With RPBE on r2SCAN geometries, we obtain for the recoil ejection of CuI from the surface of initially bare Cu(111), then modified (added I: 6.1 per nm²) (kick along the outward normal to the group CuI as a whole with ligands that it shared with its neighbours, which has 9 Cu-Cu and 2 I-Cu bonds to the surface and whose Cu lies 2.22 Å below the highest atom, 0.66 nm² cell at 0 K) (remark: the same calculation in r2SCAN missed its lab check on differences between elements' cohesive energies) an energy cost of removing a neutral CuI group with both fragment and surface held rigid of 2.88 eV.

With DFT (PBEsol), we obtain for the band of the antisymmetric C-H stretch of CH2 bonded to C and N (the lower in wavenumber of 2 such; one mode per cell) at the reacting site before the step O-H* + (O)2Hf(NEtMe)2* → (O)3Hf(NEtMe)* + HNEtMe (earlier: Hf(NEtMe)4 binds at O-H and loses NEtMe as HNEtMe, then the grafted group loses NEtMe as HNEtMe to another O-H) on SiO2 (amorphous, surface OH: 4.1 nm⁻²) (1.5 nm² cell) (remark: one small patch, and a learned potential made the glass) an avg. bond length (stretching bonds) of 1.113 Å.

With transition-state theory on RPBE//r2SCAN+rVV10, we obtain for the reaction O-H* + O-SiH3* → (O)2SiH2* + H2 (later ligand exchange; following O-H* + SiH3(NiPr2) → O-SiH3* + HNiPr2; the grafted Si is bonded to one O of the surface) on hydroxylated m-HfO2(001) (7.6 bridging OH nm⁻²) (1.06 nm² cell) (remark: r2SCAN+rVV10 missed its lab check on barriers; may be largely strain) a log10 of the barrier-crossing rate constant (k in s⁻¹) at 100 °C of 1.1, a log10 of the barrier-crossing rate constant (k in s⁻¹) at 200 °C of 3.3, a log10 of the barrier-crossing rate constant (k in s⁻¹) at 300 °C of 4.8 and a log10 of the barrier-crossing rate constant (k in s⁻¹) at 400 °C of 5.8.

With r2SCAN ΔSCF on r2SCAN+rVV10 geometries, we obtain for a surface Au atom (bonded to 9 Au, and to Mo of the adsorbate; 0.1 Å above the adsorbate-free surface's top heavy atom) beside the adsorbed product of the step MoO2Cl2 → MoO2Cl* + Cl* on adsorbate-free Au (111) facet (coverage 0.86 per nm²) (remark: its lab check passed, but had no case like this; the real surface's full reconstruction is left out; the product may have lower forms) a binding energy of the Au 4f7/2 photoemission line (zero at the Fermi level, calibrated using one measured line) of 83.97 eV, an Au 4f7/2 chemical shift referenced to the substrate's own Au 4f7/2 line of 0.03 eV, an initial-state Au 4f7/2 chemical shift referenced to the substrate signal of 0.17 eV and a core-hole screening contribution to the Au 4f7/2 BE shift relative to the substrate signal of -0.14 eV.

With rev-vdW-DF2, we obtain for one Sc-for-Si substitution 1.9 Å deep in NbSi2(10-12) with Si termination a signed vertical distance of Sc above the clean slab's top atoms of -1.88 Å, an off-centre displacement of the scandium atom of 0.05 Å, a r(Sc–nearest Si) of 2.69 Å, a r(Sc–nearest Nb) of 2.72 Å, a Bader effective charge of Sc of 1.19 e and a greatest distance moved by a host atom of 0.49 Å.

Calculations on an O atom (neighbours Ga at 1.85 Å (which has 2 O), Zn at 2.00 Å (4 O), In at 2.20 Å (6 O), In at 2.36 Å (6 O); 3.06 Å from the defect) at an O vacancy holding one H (charge 0; as H on metal; the missing O was bonded to 2 In and 1 Ga; nearest metals Ga at 1.7 Å, In at 2.0 Å, In at 2.4 Å, Ga at 3.3 Å and Zn at 3.4 Å) in amorphous InGaZnO4 (cooled at 3 K/ps) with r2SCAN meta-GGA (remark: a learned potential made the glass; it may ionize in a larger cell; this form is never the stable one in HSE06) yield a s-projected atomic spin population (PAW sphere) of 0.005 electrons and a spin-up minus spin-down p occupancy of the atom's PAW sphere of 0.046 electrons.

Calculations on a Ga atom (bonded to 4 O; 3.96 Å from the defect) at interstitial H (charge +1; as a hydroxyl; nearest metals Zn at 2.3 Å, Zn at 2.4 Å, Ga at 2.4 Å, Ga at 2.5 Å and In at 3.0 Å) in amorphous InGaZnO_x (In/Ga/Zn molar ratio 2/3/1) with r2SCAN meta-GGA (remark: such values missed their lab check; a learned potential made the glass) yield a gallium-71 quadrupolar coupling C_Q of 21.5 MHz and a η_Q of 0.35.

With r2SCAN meta-GGA, we obtain for a Na_{i} center in Si (charge +1, Td symmetry, local vibrational mode: the only one, mostly of atoms other than the defect's Na, 3-fold degenerate) (remark: may depend on the cell's size and k-points) a harmonic vibrational frequency of 529 cm⁻¹.